Computed values

BEEF-vdW run on Ti2Ga (I4/mmm, tetragonal), Al atom occupying a Ga lattice site, 1 in 9 finished: D(E) averaged from about 0.4 eV below to about 0.4 eV above E_F = 0.855 states/eV per atom
r²SCAN+SOC run on LaYIr2P2O2 (P4mm) finished: D(E) averaged from about 0.4 eV below to about 0.4 eV above E_F = 0.306 states/eV per atom
r²SCAN+rVV10 run on VPd5As (P4/mmm, tetragonal), neutral vacancy on the As sublattice, 28-atom cell finished: D(E) averaged from about 0.4 eV below to about 0.4 eV above E_F = 0.495 states/eV per atom, spin polarisation of the electronic states near the Fermi level = 47.40 %, net μ_spin per cell = 6.272 Bohr magnetons, maximum site-projected spin moment = 1.735 Bohr magnetons
HSE06 run on Nb3Mo2CrC5N (Cm, monoclinic) (remark: not the ground state; doubtful: the cell isn't fully relaxed) finished: D(E) averaged from about 0.4 eV below to about 0.4 eV above E_F = 0.303 states/eV per atom, spin polarisation of the electronic states near the Fermi level = 9.28 %, maximum site-projected spin moment = 2.424 Bohr magnetons, excess enthalpy over a mechanical mixture of C2/m Nb3Mo2CrN6 and C2/m Nb3Mo2CrC6 = -39.14 meV atom⁻¹
r2SCAN run on hexagonal NbB2, As atom occupying a Nb lattice site, 1 in 8 finished: D(E) averaged from about 0.4 eV below to about 0.4 eV above E_F = 0.312 states/eV per atom
LDA run on Ti6Ga2C (P-62m, hexagonal), Zr atom occupying a Ti lattice site (14-fold site), 1 in 18 finished: D(E) averaged from about 0.4 eV below to about 0.4 eV above E_F = 0.965 states/eV per atom
HSE06 run on Zr5Ru6Al (Immm, orthorhombic), neutral Ru-on-Zr antisite (site 3 of 3), 24-atom cell finished: D(E) averaged from about 0.4 eV below to about 0.4 eV above E_F = 0.248 states/eV per atom
HSE12 run on Sr3Cu4Al2 (C2/m, monoclinic), Y atom occupying a Sr lattice site (15-fold site), 1 in 9 finished: D(E) averaged from about 0.4 eV below to about 0.4 eV above E_F = 0.359 states/eV per atom
HSE06 run on HfZr5C5 (P-1, triclinic), neutral vacancy on the Zr sublattice (site 3 of 3), 33-atom cell finished: D(E) averaged from about 0.4 eV below to about 0.4 eV above E_F = 0.195 states/eV per atom
r2SCAN run on YIrAsO (P4/nmm, tetragonal), Sn atom occupying an Ir lattice site, 1 in 8 finished: D(E) averaged from about 0.4 eV below to about 0.4 eV above E_F = 0.254 states/eV per atom
r2SCAN run on Sc6As5Te (C2/m), neutral Te-on-As antisite (site 1 of 3), 36-atom cell (remark: doubtful: the average over energy may be far from the value at the Fermi level itself, and can even change the other way) finished: D(E) averaged from about 0.4 eV below to about 0.4 eV above E_F = 0.259 states/eV per atom
PBEsol run on VFe6Ir (P4/mmm, tetragonal), neutral Ir-on-Fe antisite (site 2 of 3), 32-atom cell (remark: doubtful) finished: D(E) averaged from about 0.4 eV below to about 0.4 eV above E_F = 0.882 states/eV per atom, spin polarisation of the electronic states near the Fermi level = -14.61 %, net μ_spin per cell = 50.16 Bohr magnetons, maximum site-projected spin moment = 2.553 Bohr magnetons
r2SCAN run on ScNi3B2 (Imma, orthorhombic), neutral Ni-on-Sc antisite, 36-atom cell finished: D(E) averaged from about 0.4 eV below to about 0.4 eV above E_F = 0.449 states/eV per atom
r²SCAN+SOC run on Ta2Ru5Al3 (P-1, triclinic), neutral vacancy on the Ru sublattice (site 2 of 3), 30-atom cell finished: D(E) averaged from about 0.4 eV below to about 0.4 eV above E_F = 0.420 states/eV per atom
PBEsol run on Fe3Ni5 (R3m) finished: D(E) averaged from about 0.4 eV below to about 0.4 eV above E_F = 1.300 states/eV per atom, spin polarisation of the electronic states near the Fermi level = -37.58 %, maximum site-projected spin moment = 2.458 Bohr magnetons
HSE06 run on BaSr2Ca4 (P3m1, trigonal), neutral Sr-on-Ba antisite, 28-atom cell finished: D(E) averaged from about 0.4 eV below to about 0.4 eV above E_F = 1.033 states/eV per atom